As1 Cs1 Te2 in P21/c, No. 14 by r2SCAN+rVV10 -> E_form -0.56 eV atom⁻¹